Simulation summary

According to PBE0-D3(BJ)/SMD//B3LYP-D4, W-O bond breaking by H2PO4⁻(aq) in WO3 modeled as a WO2(OH)-OWO2OH cluster (3 further explicit waters, etchant at 1 mol/L, a path on which the metal first binds the new group) (remark: this method missed its lab check; includes the metal's uptake of water; the metal may hold too few waters; forms with a further bridge, which can be much lower, were left out) has a Gibbs energy of the reactant complex relative to the separated reactants (25 °C) of -52.9 kJ/mol, a Gibbs energy of the intermediate relative to the separated reactants (with the bond whole and a new group other than water on the metal, 25 °C) of -71.8 kJ/mol, a Gibbs energy of the second transition state relative to the separated reactants (W-O breaks, 25 °C) of -31.7 kJ/mol and a Gibbs energy of the product complex relative to the separated reactants (25 °C) of -41.5 kJ/mol. At the LC-ωPBE-D3(BJ)/SMD//B3LYP-D4 level, the cleavage of the Si–O bond in the Ga silicate model cluster Si(OH)3-OGa(OH)2(H2O) by aqueous OH⁻ (3 further explicit waters, etchant at 1 mol/L, associative path) (remark: this method missed its lab check; includes the metal's uptake of water; the metal may hold too few waters; forms with a further bridge, which can be much lower, were left out) shows a Gibbs energy of the reactant complex relative to the separated reactants (25 °C) of -63.1 kJ/mol, a Gibbs energy of the first transition state relative to the separated reactants (Si-O forms and 2 H transfers, 25 °C) of 36.1 kJ/mol, a Gibbs energy of the intermediate relative to the separated reactants (adduct, 25 °C) of -15.5 kJ/mol, a Gibbs energy of the second transition state relative to the separated reactants (Si-O breaks, 25 °C) of -4.0 kJ/mol and a Gibbs energy of the product complex relative to the separated reactants (25 °C) of -50.3 kJ/mol. At the PBE0-D3(BJ)/SMD//B3LYP-D4 level, Zr-N scission by HCl at an oxidized Zr nitride surface (aqueous, cluster model Zr(OH)3-NHZr(OH)3) (3 further explicit waters, etchant at 1 mol/L, its parts already together, a path on which the metal first binds the new group) (remark: this method missed its lab check; includes the metal's uptake of water; the metal may hold too few waters; forms with a further bridge, which can be much lower, were left out) shows a Gibbs energy of the reactant complex relative to the separated reactants (25 °C) of -151.1 kJ/mol, a Gibbs energy of the first transition state relative to the separated reactants (Zr-Cl forms, 25 °C) of -123.0 kJ/mol, a Gibbs energy of the intermediate relative to the separated reactants (with the bond whole and a new group other than water on the metal, 25 °C) of -155.4 kJ/mol and a Gibbs energy of the product complex relative to the separated reactants (25 °C) of -206.9 kJ/mol. At the LC-ωPBE-D3(BJ)/SMD//B3LYP-D4 level, the aqueous cleavage of the Hf-N bond of Hf(OH)3-NHHf(OH)3 (a cluster model of the oxidised surface of a nitride of Hf) by OH⁻ (3 further explicit waters, etchant at 1 mol/L, hydrolysis) (remark: this method missed its lab check; includes the metal's uptake of water; the metal may hold too few waters; forms with a further bridge, which can be much lower, were left out) shows a Gibbs energy of the reactant complex relative to the separated reactants (25 °C) of -175.9 kJ/mol, a Gibbs energy of the transition state relative to the separated reactants (Hf-N breaks, 25 °C) of -127.7 kJ/mol and a Gibbs energy of the product complex relative to the separated reactants (25 °C) of -200.3 kJ/mol. At the ωB97M-V/SMD//B3LYP-D4 level, the aqueous cleavage of the Si-O bond of Si(OH)2-O in the ring Si(OH)2O(Si(OH)2O)3 (a cluster model of SiO2) by HF (3 further explicit waters, etchant at 1 mol/L, associative path) (remark: this method missed its lab check) shows a Gibbs energy of the reactant complex relative to the separated reactants (25 °C) of 9.3 kJ/mol, a Gibbs energy of the first transition state relative to the separated reactants (Si-F forms and H transfer, 25 °C) of 53.1 kJ/mol, a Gibbs energy of the first intermediate relative to the separated reactants (adduct, 25 °C) of 11.0 kJ/mol, a Gibbs energy of the second intermediate relative to the separated reactants (adduct, 25 °C) of 34.8 kJ/mol, a Gibbs energy of the third intermediate relative to the separated reactants (adduct, 25 °C) of 23.7 kJ/mol and a Gibbs energy of the fourth transition state relative to the separated reactants (Si-O breaks, 25 °C) of 26.1 kJ/mol. At the ωB97M-V/SMD//B3LYP-D4 level, the cleavage of the Mo–O bond by H2SO4 in water for the MoO2(OH)-OMoO2OH cluster model of MoO3 (3 further explicit waters, etchant at 1 mol/L, its parts already together, a path on which the metal first binds the new group) (remark: this method missed its lab check; includes the metal's uptake of water; the metal may hold too few waters; forms with a further bridge, which can be much lower, were left out) shows a Gibbs energy of the reactant complex relative to the separated reactants (25 °C) of 22.4 kJ/mol, a Gibbs energy of the first transition state relative to the separated reactants (Mo-O forms, 25 °C) of 44.7 kJ/mol, a Gibbs energy of the intermediate relative to the separated reactants (with the bond whole and a new group other than water on the metal, 25 °C) of -5.0 kJ/mol and a Gibbs energy of the product complex relative to the separated reactants (25 °C) of 45.0 kJ/mol. At the ωB97M-V/SMD//B3LYP-D4 level, the aqueous cleavage of the Ga-O bond of Ga(OH)2(H2O)-OSi(OH)3 (a cluster model of a silicate of Ga) by water (3 further explicit waters, in pure water, hydrolysis) (remark: this method missed its lab check; includes the metal's uptake of water; the metal may hold too few waters; forms with a further bridge, which can be much lower, were left out) shows a Gibbs energy of the reactant complex relative to the separated reactants (25 °C) of -16.1 kJ/mol and a Gibbs energy of the product complex relative to the separated reactants (25 °C) of 4.2 kJ/mol. At the ωB97M-V/SMD//B3LYP-D4 level, Si-O bond breaking by OH⁻(aq) in SiO2 modeled as a Si(OH)3-OSi(OH)3 cluster (no further explicit waters, etchant at 1 mol/L, associative path) (remark: this method missed its lab check; with so few waters the separated reactants lie too high, so the etchant seems too reactive) shows a Gibbs energy of the reactant complex relative to the separated reactants (25 °C) of -65.7 kJ/mol, a Gibbs energy of the first transition state relative to the separated reactants (Si-O forms and H transfer, 25 °C) of -27.2 kJ/mol, a Gibbs energy of the intermediate relative to the separated reactants (adduct, 25 °C) of -52.9 kJ/mol, a Gibbs energy of the second transition state relative to the separated reactants (Si-O breaks, 25 °C) of -31.4 kJ/mol and a Gibbs energy of the product complex relative to the separated reactants (25 °C) of -53.6 kJ/mol. According to PBE0-D3(BJ)/SMD//B3LYP-D4, Ge–O bond rupture in Ge(OH)3-OH on reaction with H3PO4 in aqueous medium (3 further explicit waters, etchant at 1 mol/L, associative path) (remark: this method missed its lab check) has a Gibbs energy of the reactant complex relative to the separated reactants (25 °C) of 7.2 kJ/mol, a Gibbs energy of the first transition state relative to the separated reactants (Ge-O forms and H transfer, 25 °C) of 32.9 kJ/mol, a Gibbs energy of the first intermediate relative to the separated reactants (adduct, 25 °C) of 28.7 kJ/mol, a Gibbs energy of the second intermediate relative to the separated reactants (adduct, 25 °C) of 25.9 kJ/mol, a Gibbs energy of the second transition state relative to the separated reactants (Ge-O breaks, 25 °C) of 27.1 kJ/mol and a Gibbs energy of the product complex relative to the separated reactants (25 °C) of 7.3 kJ/mol. At the ωB97M-V/SMD//B3LYP-D4 level, the aqueous cleavage of the Ge-Ge bond of GeH2(GeH3)-GeH3 (a cluster model of germanium) by two HF (3 further explicit waters, etchant at 1 mol/L, its parts already together, direct path with no adduct) (remark: this method missed its lab check) shows a Gibbs energy of the reactant complex relative to the separated reactants (25 °C) of 31.4 kJ/mol, a Gibbs energy of the transition state relative to the separated reactants (Ge-F forms, Ge-Ge breaks and 5 H transfers, 25 °C) of 163.2 kJ/mol and a Gibbs energy of the product complex relative to the separated reactants (25 °C) of 33.1 kJ/mol. At the DLPNO-CCSD(T)/CBS//B3LYP-D4 plus ωB97M-V/SMD solvation level, F⁻ attack on a Si(OH)3-OSiH3 cluster representing SiO2 with Si–O bond rupture in aqueous medium (3 further explicit waters, etchant at 1 mol/L, associative path) (remark: this method missed its lab check) shows a Gibbs energy of the reactant complex relative to the separated reactants (25 °C) of 14.2 kJ/mol, a Gibbs energy of the first transition state relative to the separated reactants (Si-F forms, 25 °C) of 38.5 kJ/mol, a Gibbs energy of the intermediate relative to the separated reactants (adduct, 25 °C) of 25.7 kJ/mol, a Gibbs energy of the second transition state relative to the separated reactants (Si-O breaks, 25 °C) of 59.6 kJ/mol and a Gibbs energy of the product complex relative to the separated reactants (25 °C) of 26.8 kJ/mol. At the ωB97M-V/C-PCM//B3LYP-D4 level, Si-Ge bond breaking by OH⁻(aq) in SiGe modeled as a SiH(SiH3)2-GeH3 cluster (3 further explicit waters, etchant at 1 mol/L, associative path) (remark: this method missed its lab check) shows a Gibbs energy of the reactant complex relative to the separated reactants (25 °C) of 42.8 kJ/mol, a Gibbs energy of the first transition state relative to the separated reactants (Si-O forms, 25 °C) of 43.5 kJ/mol, a Gibbs energy of the first intermediate relative to the separated reactants (adduct, 25 °C) of 12.2 kJ/mol, a Gibbs energy of the second transition state relative to the separated reactants (Si-Ge breaks, 25 °C) of 50.5 kJ/mol, a Gibbs energy of the second intermediate relative to the separated reactants (with the bond broken and a new group on the center, 25 °C) of 5.9 kJ/mol and a Gibbs energy of the third transition state relative to the separated reactants (H transfer, 25 °C) of 27.5 kJ/mol.